Computed values

| Crystal | Space group | Case | Theory | Remark | Result |
|---|---|---|---|---|---|
| hexagonal Ni2OS | P-6m2 | under 10 GPa pressure | DFT (PBEsol) | - | density of states N(E) averaged over approximately EF ± 0.2 eV 0.517 states/eV per atom |
| Cu | - | +1.6% equibiaxial strain in (001), other strain components zero | DFT (PBE) | - | density of states N(E) averaged over approximately EF ± 0.2 eV 0.311 states/eV per atom; average Fermi velocity 10.79 10⁵ m/s; mean in-plane stress (negative in compression) 4.248 GPa |
| tetragonal Na2Au | I4/mcm | - | revPBE | doubtful | density of states N(E) averaged over approximately EF ± 0.2 eV 0.320 states/eV per atom |
| TaSnSe4 | P-3m1 | on the lattice of VSnSe4 | r2SCAN+rVV10 | - | density of states N(E) averaged over approximately EF ± 0.2 eV 0.321 states/eV per atom |